Simulation summary

r2SCAN gives the P interstitial (P_i) in GaN (gallium mononitride) (uncharged, spin magnetic moment 1 μ_B) a d(P–N) to the closest N atom of 1.61 Å, a k_stretch(P–N) for the nearest N of 33.7 eV/Å², a d(P–Ga) to the closest Ga atom of 2.16 Å, a k_stretch(P–Ga) for the nearest Ga of 15.7 eV/Å², a P–Ga distance to the 2nd nearest Ga atom of 2.17 Å and a k_stretch(P–Ga) for the 2nd closest Ga atom to P of 14.7 eV/Å².